compound & space group & case & functional & remark & result & measured \\
\hline
Zn$_{2}$CdK$_{2}$GeTe$_{6}$ & C2/c & temperature: 300 & Boltzmann equation in PET-MAD, on a structure that the potential relaxed and DFT didn't & - & orientationally averaged κ$_{ph}$ at room temperature from the BTE with MLIP force constants 0.28 W/m-K; lattice contribution to the thermal conductivity at room temperature, maximum over all directions (Boltzmann transport, machine-learnt potential) 0.37 W/m-K; κ$_{L}$ along the lowest-κ direction at room temperature (MLIP, BTE) 0.18 W/m-K; max/min LTC anisotropy at room temperature (MLIP-BTE) 2.04; isotropic average of κ$_{l}$ at room temperature in the absence of isotopic disorder (MLFF-based Boltzmann transport calculation) 0.28 W/m-K; average phonon linewidth-to-frequency ratio at room temperature from the Boltzmann transport equation with a machine-learned interatomic potential 6.10 % & - \\
CsAgSiP2 & Cmme & temperature: 300 & Boltzmann equation in PET-MAD, on a structure that the potential relaxed and DFT didn't & - & orientationally averaged κ$_{ph}$ at room temperature from the BTE with MLIP force constants 2.14 W/m-K; lattice contribution to the thermal conductivity at room temperature, maximum over all directions (Boltzmann transport, machine-learnt potential) 4.12 W/m-K; κ$_{L}$ along the lowest-κ direction at room temperature (MLIP, BTE) 0.70 W/m-K; max/min LTC anisotropy at room temperature (MLIP-BTE) 5.88; isotropic average of κ$_{l}$ at room temperature in the absence of isotopic disorder (MLFF-based Boltzmann transport calculation) 2.16 W/m-K; average phonon linewidth-to-frequency ratio at room temperature from the Boltzmann transport equation with a machine-learned interatomic potential 2.20 % & - \\
NiRbIO$_{6}$ & P312 & temperature: 300, grain: 50 & Boltzmann equation in PET-MAD, on a structure that the potential relaxed and DFT didn't & - & orientationally averaged κ$_{ph}$ at room temperature from the BTE with MLIP force constants 7.61 W/m-K; lattice contribution to the thermal conductivity at room temperature, maximum over all directions (Boltzmann transport, machine-learnt potential) 10.62 W/m-K; κ$_{L}$ along the lowest-κ direction at room temperature (MLIP, BTE) 1.58 W/m-K; max/min LTC anisotropy at room temperature (MLIP-BTE) 6.70; isotropic average of κ$_{l}$ at room temperature in the absence of isotopic disorder (MLFF-based Boltzmann transport calculation) 7.71 W/m-K; average phonon linewidth-to-frequency ratio at room temperature from the Boltzmann transport equation with a machine-learned interatomic potential 0.86 % & - \\
Ba$_{3}$Ca$_{2}$Co$_{2}$N$_{4}$ (barium calcium cobalt nitride) & Pccn & temperature: 300 & Boltzmann equation in PET-OMat, on a structure that the potential relaxed and DFT didn't & - & orientationally averaged κ$_{ph}$ at room temperature from the BTE with MLIP force constants 1.08 W/m-K; lattice contribution to the thermal conductivity at room temperature, maximum over all directions (Boltzmann transport, machine-learnt potential) 1.28 W/m-K; κ$_{L}$ along the lowest-κ direction at room temperature (MLIP, BTE) 0.97 W/m-K; max/min LTC anisotropy at room temperature (MLIP-BTE) 1.31; isotropic average of κ$_{l}$ at room temperature in the absence of isotopic disorder (MLFF-based Boltzmann transport calculation) 1.08 W/m-K; average phonon linewidth-to-frequency ratio at room temperature from the Boltzmann transport equation with a machine-learned interatomic potential 4.34 % & - \\
HgCuGe$_{2}$O$_{6}$ & Pbca & temperature: 300 & Boltzmann equation in PET-OMat, on a structure that the potential relaxed and DFT didn't & - & orientationally averaged κ$_{ph}$ at room temperature from the BTE with MLIP force constants 1.04 W/m-K; lattice contribution to the thermal conductivity at room temperature, maximum over all directions (Boltzmann transport, machine-learnt potential) 1.25 W/m-K; κ$_{L}$ along the lowest-κ direction at room temperature (MLIP, BTE) 0.89 W/m-K; max/min LTC anisotropy at room temperature (MLIP-BTE) 1.41; isotropic average of κ$_{l}$ at room temperature in the absence of isotopic disorder (MLFF-based Boltzmann transport calculation) 1.04 W/m-K; average phonon linewidth-to-frequency ratio at room temperature from the Boltzmann transport equation with a machine-learned interatomic potential 4.38 % & - \\
LiSrN (lithium strontium nitride) & Pnma & temperature: 300 & Boltzmann equation in PET-MAD, on a structure that the potential relaxed and DFT didn't & - & orientationally averaged κ$_{ph}$ at room temperature from the BTE with MLIP force constants 4.43 W/m-K; lattice contribution to the thermal conductivity at room temperature, maximum over all directions (Boltzmann transport, machine-learnt potential) 4.81 W/m-K; κ$_{L}$ along the lowest-κ direction at room temperature (MLIP, BTE) 3.83 W/m-K; max/min LTC anisotropy at room temperature (MLIP-BTE) 1.26; isotropic average of κ$_{l}$ at room temperature in the absence of isotopic disorder (MLFF-based Boltzmann transport calculation) 4.47 W/m-K; average phonon linewidth-to-frequency ratio at room temperature from the Boltzmann transport equation with a machine-learned interatomic potential 2.00 % & - \\
Bi2CuO4 & P4/ncc & temperature: 300 & Boltzmann equation in PET-OMat, on a structure that the potential relaxed and DFT didn't & - & orientationally averaged κ$_{ph}$ at room temperature from the BTE with MLIP force constants 3.38 W/m-K; lattice contribution to the thermal conductivity at room temperature, maximum over all directions (Boltzmann transport, machine-learnt potential) 3.64 W/m-K; κ$_{L}$ along the lowest-κ direction at room temperature (MLIP, BTE) 3.25 W/m-K; max/min LTC anisotropy at room temperature (MLIP-BTE) 1.12; isotropic average of κ$_{l}$ at room temperature in the absence of isotopic disorder (MLFF-based Boltzmann transport calculation) 3.38 W/m-K; average phonon linewidth-to-frequency ratio at room temperature from the Boltzmann transport equation with a machine-learned interatomic potential 3.17 % & - \\
TlMg$_{4}$V$_{3}$O$_{12}$ (thallium magnesium vanadium oxide) & I$\bar{4}$2d & temperature: 300 & Boltzmann equation in PET-MAD, on a structure that the potential relaxed and DFT didn't & - & orientationally averaged κ$_{ph}$ at room temperature from the BTE with MLIP force constants 1.93 W/m-K; lattice contribution to the thermal conductivity at room temperature, maximum over all directions (Boltzmann transport, machine-learnt potential) 2.11 W/m-K; κ$_{L}$ along the lowest-κ direction at room temperature (MLIP, BTE) 1.57 W/m-K; max/min LTC anisotropy at room temperature (MLIP-BTE) 1.34; isotropic average of κ$_{l}$ at room temperature in the absence of isotopic disorder (MLFF-based Boltzmann transport calculation) 1.93 W/m-K; average phonon linewidth-to-frequency ratio at room temperature from the Boltzmann transport equation with a machine-learned interatomic potential 3.74 % & - \\
NaNi$_{3}$O$_{6}$ (sodium nickel oxide) & C2/m & temperature: 300 & Boltzmann equation in PET-OMat, on a structure that the potential relaxed and DFT didn't & without scattering by spins & orientationally averaged κ$_{ph}$ at room temperature from the BTE with MLIP force constants 9.89 W/m-K; lattice contribution to the thermal conductivity at room temperature, maximum over all directions (Boltzmann transport, machine-learnt potential) 15.08 W/m-K; κ$_{L}$ along the lowest-κ direction at room temperature (MLIP, BTE) 1.32 W/m-K; max/min LTC anisotropy at room temperature (MLIP-BTE) 11.39; isotropic average of κ$_{l}$ at room temperature in the absence of isotopic disorder (MLFF-based Boltzmann transport calculation) 10.13 W/m-K; a-axis lattice thermal conductivity at room temperature (BTE, machine-learned potential) 13.27 W/m-K & - \\
VSnBO$_{4}$ & Pnma & temperature: 300 & Boltzmann equation in PET-OMat, on a structure that the potential relaxed and DFT didn't & - & orientationally averaged κ$_{ph}$ at room temperature from the BTE with MLIP force constants 5.15 W/m-K; lattice contribution to the thermal conductivity at room temperature, maximum over all directions (Boltzmann transport, machine-learnt potential) 5.95 W/m-K; κ$_{L}$ along the lowest-κ direction at room temperature (MLIP, BTE) 4.74 W/m-K; max/min LTC anisotropy at room temperature (MLIP-BTE) 1.25; isotropic average of κ$_{l}$ at room temperature in the absence of isotopic disorder (MLFF-based Boltzmann transport calculation) 5.22 W/m-K; average phonon linewidth-to-frequency ratio at room temperature from the Boltzmann transport equation with a machine-learned interatomic potential 1.75 % & - \\
CeHf$_{2}$O$_{6}$ (cerium hafnium oxide) & C2/m & temperature: 300 & Boltzmann equation in PET-OMat, on a structure that the potential relaxed and DFT didn't & - & orientationally averaged κ$_{ph}$ at room temperature from the BTE with MLIP force constants 5.21 W/m-K; lattice contribution to the thermal conductivity at room temperature, maximum over all directions (Boltzmann transport, machine-learnt potential) 6.58 W/m-K; κ$_{L}$ along the lowest-κ direction at room temperature (MLIP, BTE) 4.19 W/m-K; max/min LTC anisotropy at room temperature (MLIP-BTE) 1.57; isotropic average of κ$_{l}$ at room temperature in the absence of isotopic disorder (MLFF-based Boltzmann transport calculation) 5.21 W/m-K; average phonon linewidth-to-frequency ratio at room temperature from the Boltzmann transport equation with a machine-learned interatomic potential 2.92 % & - \\
zinc oxide & P4$_{2}$/mnm & temperature: 300 & Boltzmann equation in PET-MAD, on a structure that the potential relaxed and DFT didn't & - & orientationally averaged κ$_{ph}$ at room temperature from the BTE with MLIP force constants 28.67 W/m-K; lattice contribution to the thermal conductivity at room temperature, maximum over all directions (Boltzmann transport, machine-learnt potential) 33.49 W/m-K; κ$_{L}$ along the lowest-κ direction at room temperature (MLIP, BTE) 26.25 W/m-K; max/min LTC anisotropy at room temperature (MLIP-BTE) 1.28; isotropic average of κ$_{l}$ at room temperature in the absence of isotopic disorder (MLFF-based Boltzmann transport calculation) 30.83 W/m-K; average phonon linewidth-to-frequency ratio at room temperature from the Boltzmann transport equation with a machine-learned interatomic potential 1.41 % & ZnO (wurtzite, P63mc): thermal conductivity = 0.54 W/(cm K) (300 K) \\
CaZnO$_{2}$ (calcium zinc oxide) & Pnma & temperature: 300 & Boltzmann equation in PET-MAD, on a structure that the potential relaxed and DFT didn't & - & orientationally averaged κ$_{ph}$ at room temperature from the BTE with MLIP force constants 3.97 W/m-K; lattice contribution to the thermal conductivity at room temperature, maximum over all directions (Boltzmann transport, machine-learnt potential) 5.65 W/m-K; κ$_{L}$ along the lowest-κ direction at room temperature (MLIP, BTE) 2.92 W/m-K; max/min LTC anisotropy at room temperature (MLIP-BTE) 1.94; isotropic average of κ$_{l}$ at room temperature in the absence of isotopic disorder (MLFF-based Boltzmann transport calculation) 4.03 W/m-K; average phonon linewidth-to-frequency ratio at room temperature from the Boltzmann transport equation with a machine-learned interatomic potential 3.63 % & - \\
CaGd2ThAs4 & P2/c & temperature: 300 & Boltzmann equation in PET-OMat, on a structure that the potential relaxed and DFT didn't & - & orientationally averaged κ$_{ph}$ at room temperature from the BTE with MLIP force constants 5.97 W/m-K; lattice contribution to the thermal conductivity at room temperature, maximum over all directions (Boltzmann transport, machine-learnt potential) 6.29 W/m-K; κ$_{L}$ along the lowest-κ direction at room temperature (MLIP, BTE) 5.41 W/m-K; max/min LTC anisotropy at room temperature (MLIP-BTE) 1.16; isotropic average of κ$_{l}$ at room temperature in the absence of isotopic disorder (MLFF-based Boltzmann transport calculation) 6.02 W/m-K; average phonon linewidth-to-frequency ratio at room temperature from the Boltzmann transport equation with a machine-learned interatomic potential 0.62 % & - \\
Nb2RuRhGeAs & R3m & temperature: 300, grain: 20 & Boltzmann equation in PET-MAD, on a structure that the potential relaxed and DFT didn't & - & orientationally averaged κ$_{ph}$ at room temperature from the BTE with MLIP force constants 27.56 W/m-K; lattice contribution to the thermal conductivity at room temperature, maximum over all directions (Boltzmann transport, machine-learnt potential) 28.71 W/m-K; κ$_{L}$ along the lowest-κ direction at room temperature (MLIP, BTE) 25.26 W/m-K; max/min LTC anisotropy at room temperature (MLIP-BTE) 1.14; isotropic average of κ$_{l}$ at room temperature in the absence of isotopic disorder (MLFF-based Boltzmann transport calculation) 29.00 W/m-K; average phonon linewidth-to-frequency ratio at room temperature from the Boltzmann transport equation with a machine-learned interatomic potential 0.26 % & - \\
ordered Cd$_{0.5}$Zn$_{0.5}$Te$_{0.5}$S$_{0.5}$ & R3m & temperature: 300 & Boltzmann equation in PET-MAD, on a structure that the potential relaxed and DFT didn't & - & orientationally averaged κ$_{ph}$ at room temperature from the BTE with MLIP force constants 10.47 W/m-K; lattice contribution to the thermal conductivity at room temperature, maximum over all directions (Boltzmann transport, machine-learnt potential) 11.32 W/m-K; κ$_{L}$ along the lowest-κ direction at room temperature (MLIP, BTE) 8.78 W/m-K; max/min LTC anisotropy at room temperature (MLIP-BTE) 1.29; isotropic average of κ$_{l}$ at room temperature in the absence of isotopic disorder (MLFF-based Boltzmann transport calculation) 10.87 W/m-K; average phonon linewidth-to-frequency ratio at room temperature from the Boltzmann transport equation with a machine-learned interatomic potential 1.21 % & - \\